First-principles data

formula & symmetry & system & functional & remark & net magnetization [Bohr magnetons per atom] \\
\hline
Mn2Bi & P4/nmm & - & r2SCAN & not the ground state & 2.62 \\
monoclinic Cu$_{2}$CoSiSe$_{2}$Te$_{2}$ & C2, No. 5 & - & PBEsol & not the ground state & 0.30 \\
tetragonal ScCu$_{2}$O$_{4}$ & I4$_{1}$/a, No. 88 & - & vdW-DF2 & - & 0.00 \\
orthorhombic Ni$_{5}$Ge & Cmmm, No. 65 & at the lattice parameters of Ni$_{5}$Si & r2SCAN & - & 0.32 \\
ilmenite MnIrO$_{3}$ & - & - & r2SCAN & not the ground state & 0.00 \\
TaFeRh2 & P4/mmm & - & HSE06 & - & 0.71 \\
tetragonal RhAg$_{5}$ & P4/mmm, No. 123 & - & r2SCAN+SOC & - & 0.13 \\
tetragonal Co$_{4}$PdPt$_{3}$ & I4/mmm, No. 139 & - & HSE06 & doubtful: it relaxed to a cell whose proportions differ from the given one's by over 8% & 1.33 \\
monoclinic Cu$_{2}$MnSnOSe$_{3}$ & Cm, No. 8 & - & PBEsol & - & 0.61 \\
tetragonal AgCoPd$_{2}$As$_{2}$ & P$\bar{4}$m2, No. 115 & at the lattice parameters of RhCoPd$_{2}$As$_{2}$ & TM & - & 0.17 \\
monoclinic Cs$_{2}$AlVTe$_{4}$ & C2, No. 5 & - & r2SCAN+rVV10 & - & 0.25 \\
tetragonal ordered Ta$_{0.5}$Nb$_{2.5}$Fe & I4/mmm, No. 139 & - & HSE06 & - & 0.21 \\